{"formula": "Na(H2SO4)3(HSO4)", "sg": "P1, #1", "xc": "r2SCAN+rVV10", "electron mass within layers [m_e]": 0.58, "electron density of states mass [m_e]": 0.56, "effective density of conduction states at 300 K [per cm³]": 1.1e+19, "distance to the next conduction band [eV]": 1.62, "hole density of states mass [m_e]": 23, "effective density of valence states at 300 K [per cm³]": 2.7e+21}